DFT results

DFT-LDA run on V3PtZn8 [P4/mmm] (remark: not the ground state) finished: total magnetic moment per atom = 0.0 μB/atom
DFT (r2SCAN) run on tetragonal rubidium potassium iron oxide Rb4KFe3O6 [I-42d] finished: total magnetic moment per atom = 0.2 μB/atom
PBE+U run on tetragonal Eu-Cu-Hg compound Eu2CuHg8 [P4/mmm] finished: total magnetic moment per atom = 1.3 μB/atom
DFT (PBEsol) run on orthorhombic tantalum chromium carbide Ta2CrC3 [Immm], (001) biaxial strain, ε = +2% finished: total magnetic moment per atom = 0.3 μB/atom
DFT (PBEsol) run on pyrochlore Sb2Mn2O7 (remark: not the ground state) finished: total magnetic moment per atom = 0.5 μB/atom
rev-vdW-DF2 run on hexagonal Mn3Ni3AsP2 [P-6], (0001) biaxial strain, ε = -1.2% finished: total magnetic moment per atom = 0.7 μB/atom
DFT (PBE) run on rhombohedral Fe-Pd-In compound Fe6Pd7In13 [R-3] finished: total magnetic moment per atom = 0.5 μB/atom
DFT (PBEsol) run on trigonal praseodymium oxide Pr2O3 [P-3m1], ε_[1-100] = -1.5%, uniaxial finished: total magnetic moment per atom = 0.8 μB/atom
PBE+D3(BJ) run on hexagonal NbVW2S4Se4 [P-6m2] finished: total magnetic moment per atom = 0.1 μB/atom
DFT (PBEsol) run on monoclinic cadmium manganese selenide CdMnSe2 [Pm], (100) biaxial strain, ε = +2% finished: total magnetic moment per atom = 0.0 μB/atom
DFT (PBEsol) run on rhombohedral erbium thallium selenide ErTlSe2 [R-3m] finished: total magnetic moment per atom = 0.7 μB/atom
DFT (PBEsol) run on monoclinic strontium hafnium ruthenium oxide Sr2HfRuO6 [C2/m], +4.5% biaxial strain in (001), no Poisson relaxation finished: total magnetic moment per atom = 0.2 μB/atom
DFT (r2SCAN) run on rhombohedral silver manganese vanadium oxide AgMn6VO12 [R-3] finished: total magnetic moment per atom = 1.2 μB/atom
DFT (PBE) run on KLaRu2O6 [P4/mmm], +4.5% shear strain between [100] and [001] (remark: doubtful) finished: total magnetic moment per atom = 0.1 μB/atom
DFT (PBE) run on CdMnAsCl [R3m] (remark: not the ground state) finished: total magnetic moment per atom = 1.2 μB/atom
DFT (PBE) run on monoclinic tungsten niobium vanadium oxide WNb2VO8 [Pm], ε_[100] = +3%, uniaxial finished: total magnetic moment per atom = 0.0 μB/atom